DFT results

Q: What does r2SCAN give for BaScIrO₆ [P312]?
A: The elastic constant (C11) is 159 GPa, the elastic constant (C12) is 87.5 GPa, the elastic constant (C13) is 54.3 GPa, the elastic constant (C33) is 92.4 GPa, the elastic constant (C44) is 30.1 GPa and the elastic constant (C15) is -14.7 GPa.

Task: estimate the r2SCAN result for Sc2CoNi [P4/mmm].
Answer: wavelength (dip in reflectance) 600 nm and reflectance (dip in reflectance) 39 %

Task: estimate the r2SCAN+rVV10 result for Cs₂MgU₂S₆ [C2/m].
Answer: mean Bader basin volume (Cs) 37.0 Å³, mean Bader basin volume (Mg) 6.2 Å³, mean Bader basin volume (U) 19.5 Å³ and mean Bader basin volume (S) 32.8 Å³

Q: What does r2SCAN+rVV10 give for BaCeS₃ [Pnma]?
A: The field gradient Vzz (Ba) is -4.45 ×10²¹ V/m², the field gradient's asymmetry (Ba) is 0.06, the quadrupole coupling size (Ba) is 25.4 MHz, the highest NQR line (Ba) is 12.7 MHz, the field gradient Vzz (Ce) is 1.74 ×10²¹ V/m² and the field gradient's asymmetry (Ce) is 0.82.

Task: estimate the r2SCAN result for Tm₃Co₂Ge₄ [C2/m].
Answer: elastic constant (C46) 9.3 GPa

Q: What does HSE06 give for C₁₄H₁₂Br₂S₃ [P2₁2₁2]?
A: The computed band gap is 4.5 eV.

Task: estimate the r2SCAN result for MgZr5Co6 [Immm].
Answer: log moment slope with log volume 1.65 and hydrostatic bulk modulus 129 GPa

Task: estimate the r2SCAN+rVV10 result for LiBaYTe3 [Cmcm].
Answer: hole mass (along c) 0.31 m_e, hole mass (along a) 0.83 m_e and hole mass (along b) 0.97 m_e